DFT results

SnSiGe2 (space group P3m1, No. 156), P = 1.5 GPa
functional: DFT (PBEsol)
DOS within ~0.2 eV of EF: 0.111 states/eV per atom

PtPd (space group I41/amd, No. 141)
functional: DFT (r2SCAN)
DOS within ~0.2 eV of EF: 1.868 states/eV per atom
mean magnitude of the group velocity on the Fermi surface: 2.833 10⁵ m/s
intraband plasma frequency ωp (isotropic average): 6.296 eV
Drude ħω_p (ab-plane component): 6.656 eV
c-axis unscreened plasma energy: 5.505 eV
directionally averaged resistivity–mean free path product: 4.996 10⁻¹⁶ Ω m²